Computed values

PBEsol gives CoRh4Pd2 (space group R-3m) (remark: the magnetic order is undecided) a largest site-resolved magnetic moment of 1.69 Bohr magnetons, a μ_0M_s of 0.18 T, a magnitude of the spin polarisation of the Fermi-level density of states of 2 % and an energy of the lowest non-ferromagnetic order relative to the ferromagnetic state of 1 meV per magnetic atom.
r2SCAN+rVV10 gives CsBOTe (space group R-3c) a ΔEf of -1.49 eV atom⁻¹.
HSE06 predicts that Hf(BH4)2F2 (space group I-4) has a computed direct band gap of 4.47 eV and a computed band-gap energy (incl. SOC) of 4.42 eV.
r²SCAN predicts that LaZr3N4 (space group Pm-3m) has a shear elastic modulus of 130 GPa and an E-modulus of 324 GPa.
r2SCAN+rVV10 gives Ga3Al2O6(AsO4) (space group R-3) a total magnetic moment per atom of 0.00 μB/atom.
r²SCAN predicts that Zr2C (space group P-3m1) has a total magnetic moment per atom of 0.00 μB/atom.
r²SCAN gives La2GaIrO6 (space group P21/c) an average volume per atom of 12.3 Å³/atom.
r²SCAN gives BaLa2Cu2O7(103) surface (space group I4/mmm) a surface energy of 1.16 J m⁻².